Computed values

When the (010) surface of Hg3Zn2Se2Te3 in Cm (6.5 Å film) is calculated with PBEsol, the electron affinity is 4.07 eV. When a two-dimensional structure of CdGeBr<sub>4</sub> in C2/m, No. 12 (1 monolayer) is calculated with LDA, the electron affinity is 4.14 eV. We ran LDA on the (010) surface of InGa2P2Sb in Imm2 (10.3 Å film) and found that its electron affinity is 4.45 eV. When a sheet of WMoS2Se2 in P2/m (3 layers) is calculated with r²SCAN+D3(BJ) (remark: doubtful), the electron affinity is 4.53 eV.